PBEsol on HSE06 geometries run on 4H-SiC, P_C-F_C complex, 4H polytype, charge +1, spin 1/2, on the quasi-cubic site of C and the quasi-cubic site of C, about C1 symmetry, nucleus: P with 4 Si at 2.16 to 2.24 Å, part of the defect, 3.54 Å from the atom with the most spin finished: net spin on the atom (in its Voronoi cell) = 0.022 electrons
HSE06 run on monoclinic HfO2, Se_O, charge +1, spin 1/2, on the O site with 3 Hf at a mean 2.08 Å, about C1 symmetry, nucleus: Hf with 6 O at 2.04 to 2.19 Å and 1 Se at 2.49 Å, 2.49 Å from the atom with the most spin (remark: this charge is never the stable one) finished: net spin on the atom (in its Voronoi cell) = -0.004 electrons, net p spin on the atom (in its PAW sphere) = -0.001 electrons, net d spin on the atom (in its PAW sphere) = -0.005 electrons